Q: What does r²SCAN+D3(BJ)-ATM give for Ra2TeF2(100) surface (I4/mmm) (slab thickness = 6.6 Å)?
A: The surface energy σ is 0.95 J/m2.

Task: estimate the PET-OMat-S (machine-learned potential) result for the point defect Cd_Cu in L12-ordered Au3Cu (substituted fraction x = 1/8).
Answer: ΔE_sub -0.37 eV

Q: What does r²SCAN give for the point defect Na_Rb in perovskite RbUO3 (substituted fraction x = 1/8)?
A: The total magnetic moment per cell is 8 μ_B and the largest atomic spin magnetic moment is 1.084 μ_B.

Q: What does GGA-PBEsol give for the point defect W_Cu^{×} in W2CoPt4Cu (P4/mmm) (periodic cell with 32 atoms)?
A: The density of states N(E) averaged over approximately E_F ± 0.4 eV is 1.105 states/eV per atom, the total magnetic moment per cell is 0.000 μ_B and the largest atomic spin magnetic moment is 1.196 μ_B.

Q: What does HISS give for the point defect N_C^{×} in Zr7C2N5 (P-1) (periodic cell with 28 atoms)?
A: The density of states N(E) averaged over approximately E_F ± 0.4 eV is 0.246 states/eV per atom.

Q: What does r²SCAN+SOC give for MgPdAuZn (F-43m)?
A: The density of states N(E) averaged over approximately E_F ± 0.2 eV is 0.300 states/eV per atom and the mean Fermi velocity ⟨v_F⟩ is 11.35 10⁵ m/s.

Q: What does PBEsol+SOC give for the point defect Cu_Au (next to 11 Au and 1 Ir) in IrAu8 (I4/mmm) (dopant: Cu, 12.5%)?
A: The density of states N(E) averaged over approximately E_F ± 0.4 eV is 0.569 states/eV per atom.

Task: estimate the OFR2 result for YbCuAs2(100) surface (P4/nmm) (slab thickness = 9.7 Å) (remark: doubtful: it includes the strain energy of another functional's geometry).
Answer: surface energy σ 1.32 J/m2

Q: What does HSE give for the point defect v_As^{×} (site 4 of 4) in InAl5As6 (R3) (periodic cell with 24 atoms) (remark: doubtful)?
A: The computed max. energy gap near E_F is 0.607 eV and the total magnetic moment per cell is 1 μ_B.

Q: What does HSE06+D3(BJ) give for the point defect Pd_Ta (site 1 of 2) in 4Hb-tantalum(IV) sulfide (P63/mmc) (substituted fraction x = 1/12)?
A: The ΔE_sub is 3.31 eV.

Q: What does SG4 give for CoCu4NiAl6 (P2/m) (remark: doubtful)?
A: The density of states N(E) averaged over approximately E_F ± 0.4 eV is 0.283 states/eV per atom.

Task: estimate the r²SCAN result for the point defect W_V in wolframite-type indium vanadate (substituted fraction x = 1/4).
Answer: unit-cell parameter a 4.750 Å, unit-cell edge length b 5.678 Å, c lattice constant 5.007 Å, average distance from the dopant site to its 6 nearest neighbors 1.920 Å and volumetric strain based on volume per atom 2.405 %

Q: What does r²SCAN give for Li2Sr2AsP (Pmc21)?
A: The CBM effective mass is 0.47 m_0.

Q: What does HSE give for La3Cu4Al4 (I-42m)?
A: The density of states N(E) averaged over approximately E_F ± 0.4 eV is 0.444 states/eV per atom.

Task: estimate the GGA-PBEsol result for Pb3ZnSSe3 (Amm2).
Answer: mass per unit volume 7.417 g/cc, average nearest-neighbor distance ⟨d_NN⟩ 2.644 Å, unit-cell parameter a 4.204 Å, unit-cell edge length b 11.41 Å, c lattice constant 8.926 Å and mean nearest-neighbour (NN) separation for selenium 2.542 Å

Q: What does r²SCAN+rVV10 give for Fe4RuCoAl6 (Cmmm) (remark: doubtful: it includes the strain energy of another functional's geometry)?
A: The ΔH_f is -0.32 eV per atom.

Task: estimate the vdW-DF2 result for the point defect I_Se (4-fold site) in Ti3Se4 (P63/m) (substituted fraction x = 1/16).
Answer: density of states N(E) averaged over approximately E_F ± 0.4 eV 0.701 states/eV per atom

Task: estimate the DFT-LDA result for MgZnGaPN4 (Pc) (remark: doubtful: it includes the strain energy of another functional's geometry).
Answer: mixing energy relative to Mg2GaPN4 and Zn2GaPN4 in the Pmn21 structure -4.568 meV per atom

Task: estimate the GGA-PBEsol result for BaAg2InSn(100) surface (Imm2) (slab thickness = 9.4 Å).
Answer: surface energy σ 0.71 J/m2

Q: What does HSE06+D3 give for a sheet of NbPo2H (R3m) (1 layer)?
A: The cleavage energy E_cl is 0.35 J/m2.

Q: What does r²SCAN give for SrCa2Mg3O6 (C2/m)?
A: The harmonic mean of the directional hole effective masses is 0.927 m_0 and the mixing energy relative to SrCa5O6 and SrMg5O6 in the C2/m structure is 62.76 meV per atom.

Q: What does PBE0-1/3 give for Na2MgAlF7 (Imma)?
A: The computed max. energy gap near E_F is 10.87 eV and the computed ε(lowest unoccupied) − ε(highest occupied) is 10.87 eV.

Task: estimate the GGA-PBEsol result for V6Cr2Mo3In (Immm).
Answer: density of states N(E) averaged over approximately E_F ± 0.4 eV 0.821 states/eV per atom, Hill-averaged shear modulus G_H 72.29 GPa, Young's modulus E in the Hill approximation 195.2 GPa, highest Γ-point phonon frequency of the simulation cell 322.3 cm-1, mixing energy relative to V6Cr5In and V6Mo5In in the Immm structure 4.118 meV per atom and Poisson's ratio (Hill) 0.350

Task: estimate the r²SCAN result for matlockite-type BaFCl(100) surface (P4/nmm) (slab thickness = 6.5 Å).
Answer: surface energy σ 0.53 J/m2